Computed values

We ran hybrid DFT (HSE06) on a neutral Se vacancy (site 2 of 4) in MgHgSe2 (P1) (32-atom cell, from the pure elements) and found that its formation energy is 1.72 eV.

When a neutral vacancy on the Ti sublattice (VTi) (site 2 of 2) in Ti<sub>3</sub>ZnO (Cmcm) (30-atom cell, from the pure elements) is calculated with DFT (LDA) (remark: doubtful: it includes the strain energy of another functional's geometry), the formation energy is 2.69 eV.

When a neutral Se-on-S antisite (site 2 of 4) in Hf3TaS4Se4 (Cm) (24-atom cell, from the pure elements) is calculated with optB88-vdW (remark: doubtful: it includes the strain energy of another functional's geometry), the formation energy is 0.76 eV.

When a neutral Ca-on-Ba antisite defect (CaBa) in BaCaMnTe<sub>3</sub> (Cmcm) (36-atom cell, from the pure elements) is calculated with DFT (LDA) (remark: not the ground state; doubtful: it includes the strain energy of another functional's geometry), the formation energy is 1.22 eV.

We ran hybrid DFT (HSE06) on a neutral Al-on-Ir antisite defect (AlIr) (next to 4 Al and 8 Ir) in ordered Ir<sub>3</sub>In<sub>0.5</sub>Al<sub>0.5</sub> (P4/mmm) (32-atom cell, from the pure elements) (remark: doubtful: it includes the strain energy of another functional's geometry) and found that its formation energy is -1.63 eV.

We ran PET-OMAD-S (machine-learned potential) on a neutral vacancy on the vanadium sublattice (v<sub>V</sub>) in V<sub>2</sub>W<sub>3</sub>N<sub>5</sub> (P-6m2) (40-atom cell, from the pure elements) and found that its formation energy is 2.67 eV.

We ran DFT (r2SCAN) on a neutral Fe-on-Ni antisite defect (FeNi) (next to 5 Co, 3 Fe and 4 Ni) in Fe<sub>2</sub>Co<sub>5</sub>Ni<sub>5</sub> (C2/m) (36-atom cell, from the pure elements) and found that its formation energy is 0.11 eV.

We ran DFT (PBEsol) on a neutral vacancy on the Al sublattice (VAl) (site 1 of 4) in ordered AlP<sub>0.25</sub>Sb<sub>0.75</sub> (R3m) (32-atom cell, from the pure elements) (remark: doubtful) and found that its formation energy is 2.10 eV.

We ran DFT (PBEsol) on a neutral vacancy on the Al sublattice (VAl) in Nb<sub>2</sub>Mo<sub>4</sub>IrAl (Pm) (32-atom cell, from the pure elements) and found that its formation energy is 3.79 eV.

When a neutral Zr-on-Hf antisite defect (ZrHf) (site 4 of 4) in Hf<sub>4</sub>ZrS<sub>8</sub>Te<sub>2</sub> (P3m1) (45-atom cell, from the pure elements) is calculated with rev-vdW-DF2 (remark: doubtful: it includes the strain energy of another functional's geometry), the formation energy is -0.10 eV.

When a neutral Hf-on-La antisite defect (HfLa) in LaHf<sub>2</sub>Ir<sub>2</sub> (I4/mmm) (25-atom cell, from the pure elements) is calculated with DFT (PBEsol), the formation energy is 1.67 eV.

When a neutral In interstitial (In<sub>i</sub>) in CsK<sub>2</sub>InCl<sub>6</sub> (R3) (40-atom cell, from the pure elements) is calculated with DFT (r2SCAN), the formation energy is 0.98 eV.

We ran TPSS on a neutral vacancy on the Si sublattice (VSi) in HfPt<sub>2</sub>Si<sub>2</sub> (I4/mmm) (25-atom cell, from the pure elements) (remark: doubtful: it includes the strain energy of another functional's geometry) and found that its formation energy is 0.93 eV.

We ran hybrid DFT (HSE06) on a neutral Te vacancy in Ge2STe (Cc) (32-atom cell, from the pure elements) (remark: doubtful: it includes the strain energy of another functional's geometry) and found that its formation energy is 1.40 eV.

We ran DFT (r2SCAN) on a neutral Te-on-Se antisite in K2Li2SeTe (P4mm) (48-atom cell, from the pure elements) and found that its formation energy is 0.38 eV.

When a neutral Ca-on-Ag antisite defect (CaAg) in Ca<sub>4</sub>Pt<sub>3</sub>Ag (R-3m) (32-atom cell, from the pure elements) is calculated with N12 (remark: doubtful: it includes the strain energy of another functional's geometry), the formation energy is 0.93 eV.

We ran hybrid DFT (HSE06) on a neutral Sc-on-Y antisite defect (ScY) in Y<sub>2</sub>Sc<sub>3</sub>InN<sub>6</sub> (P2/m) (24-atom cell, from the pure elements) (remark: doubtful: it includes the strain energy of another functional's geometry) and found that its formation energy is -0.52 eV.

We ran DFT (PBEsol) on the neutral H interstitial (H<sub>i</sub>) in Ba<sub>2</sub>Au<sub>4</sub>GaGe<sub>3</sub> (P-4m2) (30-atom cell, from the pure elements) and found that its formation energy is 0.12 eV.

We ran DFT (PBEsol) on a neutral vacancy on the Se sublattice (VSe) (site 1 of 3) in Mg<sub>3</sub>Zn<sub>5</sub>S<sub>5</sub>Se<sub>3</sub> (P3m1) (64-atom cell, from the pure elements) and found that its formation energy is 3.43 eV.

We ran DFT (PBEsol) on a neutral Ni-on-Fe antisite defect (NiFe) (next to 4 Co, 4 Ni and 4 Pt) in Fe<sub>2</sub>CoPt<sub>2</sub>Ni<sub>3</sub> (P4mm) (32-atom cell, from the pure elements) and found that its formation energy is 0.35 eV.

When a neutral Ga-on-Au antisite defect (GaAu) in AuGa<sub>2</sub>Se<sub>4</sub> (P-42m) (28-atom cell, from the pure elements) is calculated with DFT (PBEsol), the formation energy is -1.84 eV.

We ran DFT (PBEsol) on a neutral Al vacancy in MnCrAlO4 (Imma) (28-atom cell, from the pure elements) and found that its formation energy is 6.20 eV.

When a neutral Ta-on-Ir antisite defect (TaIr) (next to 12 Ir) in TaIr<sub>7</sub> (Fm-3m) (32-atom cell, Ta-rich) is calculated with PET-OMat-S (machine-learned potential), the formation energy is -2.65 eV.

When a neutral vacancy on the Te sublattice (VTe) in HfZrCTe (P6<sub>3</sub>mc) (32-atom cell, from the pure elements) is calculated with optB88-vdW (remark: doubtful: it includes the strain energy of another functional's geometry), the formation energy is 2.69 eV.